DFT results

1. MnSnSe4 (space group C2/m, no. 12): r2SCAN+rVV10 enthalpy of formation -0.53 eV atom⁻¹
2. Be2Si2PAs3 (space group C2, no. 5): DFT (r2SCAN) enthalpy of formation -0.34 eV atom⁻¹
3. Pb2SnMgTeS3 (space group P-1): DFT (r2SCAN) enthalpy of formation -0.70 eV atom⁻¹
4. TaTiCo3Ru3 (space group Pm, no. 6): BEEF-vdW (remark: doubtful: it includes the strain energy of another functional's geometry) enthalpy of formation -0.14 eV atom⁻¹
5. Y4SnSbSe2 (space group P2/m): r2SCAN+SOC enthalpy of formation -1.61 eV atom⁻¹
6. Co5Pd (space group P-3m1, no. 164): DFT (r2SCAN) enthalpy of formation 0.05 eV atom⁻¹
7. VMo2 (space group P21/m): DFT-LDA (remark: doubtful: it includes the strain energy of another functional's geometry) enthalpy of formation -0.07 eV atom⁻¹
8. MgCdZn2Te4 (space group R3m, no. 160): BEEF-vdW (remark: doubtful: it includes the strain energy of another functional's geometry) enthalpy of formation -0.55 eV atom⁻¹
9. Sn5Ge3Te4 (space group Cm, no. 8): MACE-MPA-0 (machine-learned potential) (remark: doubtful: it includes the strain energy of another functional's geometry) enthalpy of formation 0.01 eV atom⁻¹
10. CsKMgSnS4 (space group I222): DFT-LDA (remark: doubtful: it includes the strain energy of another functional's geometry) enthalpy of formation -1.13 eV atom⁻¹
11. LaOBr (space group P4/nmm, no. 129): DFT (PBEsol) enthalpy of formation -3.13 eV atom⁻¹
12. Sc3PdAg2 (space group P4/mmm, no. 123): PET-OMat-S (machine-learned potential) enthalpy of formation -0.49 eV atom⁻¹
13. Ti2NbMo5 (space group I4/mmm, no. 139): DFT-LDA (remark: doubtful: it includes the strain energy of another functional's geometry) enthalpy of formation -0.11 eV atom⁻¹
14. Ag4Pt5 (space group I4/mmm, no. 139): r2SCAN+rVV10 (remark: doubtful: it includes the strain energy of another functional's geometry) enthalpy of formation 0.03 eV atom⁻¹
15. Sc6IrCo5 (space group Cmmm, no. 65): r2SCAN+rVV10 (remark: doubtful: it includes the strain energy of another functional's geometry) enthalpy of formation -0.46 eV atom⁻¹
16. KHg4As3 (space group P4/mmm): SevenNet-l3i5 (machine-learned potential) (remark: doubtful: it relaxed to a cell whose proportions differ from the given one's by over 8%) enthalpy of formation -0.03 eV atom⁻¹